First-principles data

Compound & Symmetry & System & Method & Remark & Result \\
\hline
reaction RhCp(CO)2(g) + 1/2 chd(g) → Rh(s) + 1/2 C6H6(g) + CpH(g) + 2 CO(g) & - & chd: 1,3-cyclohexadiene & ωB97M(2) with measured sublimation enthalpies & the same calculation in ωB97M-V missed its lab check & reaction enthalpy at 298 K 0.90 eV \\
α-quartz SiO$_{2}$ & P3$_{2}$21 & $\mathrm{As_{Si}}$–$\mathrm{O_{i}}$ pair, q = 0, point group C1 & PBEsol at r2SCAN's lattice & - & bond length O-As (at the defect) 1.717 Å \\
H/Ru(0001) (1 ML, fcc hollow) & - & C atom (bonded to 3 H, and to 3 Ru of the surface) of intact adsorbed CH2, coverage = 0.99/nm2 & RPBE ΔSCF on r2SCAN+rVV10 geometries & not checked against measurements; a bond of the surface opens & core-level C 1s binding-energy shift (relative to C bonded to 4 H in gaseous CH4, after adding the adsorbate-free surface's work function) -2.04 eV \\
hydrolysis of the Si–Ge bond in the SiGe cluster model SiH(OH)$_{2}$-GeH$_{3}$ by H2O in aqueous solution & - & associative mechanism, in pure water, 3 extra water molecules treated explicitly & ωB97M-V/C-PCM//B3LYP-D4 & this method missed its lab check; a lower path may exist; ωB97M-V's barriers for Ge and SiGe are far above those from measured etch rates & Gibbs energy barrier at 25 °C (largest rise from the reactants or any minimum reached first) 79.4 kJ/mol; log10 of the Eyring rate per bond in s⁻¹ (25 °C, in pure water) -1.1 \\
ScAl & Pm-3m & interstitial Al & r2SCAN & a host atom left its site as it relaxed; may depend on the cell's size; another form has nearly the same energy & relaxation volume (216-site supercell) 35.5 Å³; distance from the defect atom to the nearest Al atom 2.29 Å \\
P–Hg pair (neutral atoms, isolated) & - & lowest-lying electronic state obtained & scalar-relativistic r2SCAN & - & highest occupied orbital energy (1.2 Å apart) -5.46 eV; highest occupied orbital energy (1.3 Å apart) -5.32 eV; highest occupied orbital energy (1.4 Å apart) -5.23 eV; highest occupied orbital energy (1.5 Å apart) -5.16 eV; highest occupied orbital energy (1.6 Å apart) -5.09 eV; highest occupied orbital energy (1.8 Å apart) -4.96 eV \\
CH2CHCH2 adsorbed on Ir(211) precovered with 3.7 O per nm² & - & 1.09 nm² cell & rev-vdW-DF2 & this method missed its lab check on clean surfaces & formation energy (against CH4(g) and H2(g)) 1.65 eV; change in adsorption energy from the clean surface (positive if weaker) 0.86 eV \\
alpha-Al$_{2}$O$_{3}$ & R-3c & $\mathrm{Mg_{Al}}$–$\mathrm{V_{Al}}$ pair, charge -1, spin 1/2, about C1 symmetry, nucleus: Al with 6 O at 1.82 to 2.03 Å, 1.86 Å from the atom with the most spin & DD-PBE0 on HSE06 geometries & the ground state is unsure; the isotropic part lacks core polarization & isotropic ²⁷Al hyperfine coupling a -19.3 MHz; axial ²⁷Al hyperfine coupling b (A∥ = a + 2b) 1.35 MHz \\
a-In–Ga–Zn–O with cation ratio In:Ga:Zn = 4:1:1 & - & In atom (neighbours O at 2.11, 2.12, 2.14, 2.26, 2.32 and 2.38 Å; H at 2.20 Å; nearest metal In at 3.24 Å; 2.2 Å from the defect) at interstitial H (charge 0; as H on metal; nearest metals In at 2.2 Å, In at 2.6 Å, Ga at 2.6 Å, In at 2.7 Å and In at 3.0 Å) & HSE06 on r2SCAN geometries & a learned potential made the glass; the structure isn't a minimum in HSE06; this form is never the stable one in HSE06 & net s spin on the atom (in its PAW sphere) -0.014 electrons; net p spin on the atom (in its PAW sphere) -0.003 electrons; net d spin on the atom (in its PAW sphere) 0.011 electrons \\
amorphous Si3N4 with 4.3 NH2 and 4.3 NH per nm² & - & H2O adsorbed on a full inhibitor layer of acetylacetone (enol) (bound by Hacac + NH2* → C5H7O2* + NH3; 3.4 per nm²), 1.16 nm² cell & transition-state theory on ωB97M-V//r2SCAN+rVV10 & r2SCAN+rVV10 missed its lab check on layers' densities and losses; one patch of a glass that a learned potential made; the slab has a lower form & log10 of the rate constant of molecular desorption in s⁻¹ (150 °C) 12.6 \\
Ta$_{2}$C & P-3m1 & $\mathrm{V_{Ta}}^{×}$ defect, referenced to elemental Ta & PBEsol on rescaled r2SCAN geometries & not checked against measurements & formation energy 5.67 eV \\
charge-compensated Gd/Sc co-doped polar orthorhombic ZrO$_{2}$ (Pca2_1) with Gd on 3.12% and Sc on 3.12% of cation sites and vacancies on 1.56% of O sites & - & zero stress, one Zr$_{30}$GdScO$_{63}$ SQS supercell, coherent switching path through the t-phase & PBEsol & the same calculation in r2SCAN+rVV10 missed its lab check; real films switch at far lower fields & intrinsic coercive field from the path's steepest slope (forward) 8.3 MV/cm; intrinsic coercive field from the path's steepest slope (backward) 7.2 MV/cm \\
O in place of one Ti atom 1.3 Å below the Al-terminated γ-TiAl(110) surface & - & indices of the four-atom cell, O relaxes off the site & r2SCAN+rVV10 on rescaled rev-vdW-DF2 geometries & the same calculation in rev-vdW-DF2 missed its lab check on pure metals; the slab may have a lower magnetic state & substitution energy (O taken from gaseous H2O minus H2, Ti returned to solid Ti) -0.36 eV; segregation energy (from the like site 4.2 Å deep, negative if this site is favored) -0.56 eV \\
a-In–Ga–Zn–O with cation ratio In:Ga:Zn = 4:2:3 & - & Zn atom (bonded to 4 O; 2.90 Å from the defect) at interstitial H (charge +1; as a hydroxyl; nearest metals In at 2.6 Å, In at 2.7 Å, Zn at 2.9 Å, In at 3.2 Å and In at 3.3 Å) & r2SCAN & such values missed their lab check; a learned potential made the glass & quadrupole coupling C_Q of ⁶⁷Zn 37.2 MHz; field-gradient asymmetry η 0.33 \\
hydrogen-terminated silicon (111) surface (one H per topmost atom) after replacing 0.9 hydrogen atoms per square nanometer with bromine & - & recoil ejection of Br from the surface, Br recoil perpendicular to and away from the surface, outermost site, 1 Br–Si surface bond, cell area 1.15 nm², 0 K & r2SCAN molecular dynamics & this method missed its lab check on differences between elements' cohesive energies; from the kinematics of one elastic head-on hit from behind, so not a sputtering threshold & minimum He ion energy to give the threshold recoil 25.5 eV; minimum Ne ion energy to give the threshold recoil 7.19 eV; minimum Ar ion energy to give the threshold recoil 5.21 eV; minimum Kr ion energy to give the threshold recoil 4.63 eV; minimum Xe ion energy to give the threshold recoil 4.92 eV; minimum electron energy to give the threshold recoil 147 keV \\
a free-standing (001) film of 6 cation layers cut from polar orthorhombic (Pca21) HfO2 & - & polar axis c, at -1.5% biaxial strain, with 1 × (OH⁻ added on the positive face and H⁺ added on the negative face) per 25 Å² cell & r2SCAN+rVV10 & not checked against measurements & mean bond length in cation layer 1 (counted from the polarization's positive face) 2.072 Å; mean bond length in cation layer 2 (counted from the polarization's positive face) 2.120 Å; mean bond length in cation layer 3 (counted from the polarization's positive face) 2.119 Å; mean bond length in cation layer 4 (counted from the polarization's positive face) 2.119 Å; mean bond length in cation layer 5 (counted from the polarization's positive face) 2.119 Å; mean bond length in cation layer 6 (counted from the polarization's positive face) 2.086 Å \\
aluminum interstitial in amorphous hydrogenated silicon, 10 at.% hydrogen & - & charge state +1, E$_{F}$ at midgap, averaged over the lowest-energy site of each cell & DD-PBE0 on r2SCAN geometries & not checked against measurements; a learned potential made the glass; the glass settled further in some cells & solution energy (against a free Al atom) -3.41 eV \\
bixbyite In$_{2}$O$_{3}$ & - & $\mathrm{Al_{In}}$–$\mathrm{N_{O}}$ pair, charge +1, on the In site with 6 O at 2.13 to 2.23 Å, atom: O with 1 N at 1.60 Å, 1 Al at 2.01 Å and 2 In at 2.38 to 2.40 Å, 1.6 Å from the defect & r2SCAN & - & Bader charge of O (ground state) -1.00 e; change in the Bader charge of O (from the perfect crystal) 0.29 e \\
Cu interstitial in a-Sc$_{2}$O$_{3}$ & - & charge state +1, E$_{F}$ at midgap, averaged over the lowest-energy site of each cell & PBEsol on r2SCAN geometries & not checked against measurements; a learned potential made the glass & solution energy (against bulk Cu) 0.81 eV; solution energy (against a free Cu atom) -3.26 eV \\
InGaZnO$_{4}$ & P2/m & $\mathrm{N_{O}}$–$\mathrm{V_{Zn}}$ pair, Ga and Zn ordered in rows, charge -2, spin 1/2, on the O site with 2 Ga and 2 Zn at a mean 2.03 Å, about Cs symmetry, nucleus: O with 1 Zn at 2.13 Å and 3 In at 2.14 Å, 2.9 Å from the atom with the most spin & HSE06 & - & isotropic ¹⁷O hyperfine coupling a -6.68 MHz; axial ¹⁷O hyperfine coupling b (A∥ = a + 2b) -2.88 MHz; quadrupole coupling eQVzz/h of ¹⁷O 1.23 MHz; field-gradient asymmetry η 0.06; net spin on the atom (in its Voronoi cell) 0.014 electrons; net s spin on the atom (in its PAW sphere) 0.001 electrons \\
removal of one neutral oxygen atom from RhOF⁺ in vacuum to leave RhF⁺ & - & - & ωB97M-V//ωB97X-D3(BJ) & not checked against measurements & dissociation energy at 0 K 2.79 eV \\
gas-phase dissociation Al(NEt2)2 → Al(NEt2) + NEt2 & - & - & PBE0-D3(BJ)//ωB97X-D3(BJ) & not checked against measurements & bond dissociation energy at 0 K 1.93 eV \\
La–Bi pair (neutral atoms, isolated) & - & lowest-energy state found, with respect to the isolated atoms & scalar-relativistic Hartree-Fock & not checked against measurements & interaction energy (0.4 Å apart) 9743.0 eV; interaction energy (0.45 Å apart) 6877.6 eV; interaction energy (0.5 Å apart) 5008.5 eV; interaction energy (0.6 Å apart) 2766.3 eV; interaction energy (0.7 Å apart) 1617.4 eV; interaction energy (0.8 Å apart) 998.4 eV \\
Ta$_{2}$N & P-3m1 & carbon atoms randomly occupying nitrogen lattice sites, N-site fraction 9%, overall site fraction 3.0/100 & r2SCAN on PBEsol geometries & - & density of states at the Fermi level 0.37 states/(eV atom) \\